DFT results

At the optB88-vdW level, Al4Ta (R-3m, No. 166) shows a mean atomic volume of 17.1 Å^3/atom.
According to r²SCAN, PtScY (P4/nmm, No. 129) has a mean atomic volume of 23.2 Å^3/atom.
According to TASK, yttrium monoaluminate (P21/m, No. 11) has a theoretical band gap Eg of 6.90 eV.
At the TASK level, InCdCuS3 (Cm, No. 8) (remark: doubtful) shows a hole effective mass mh* harmonically averaged over directions of 0.593 mₑ.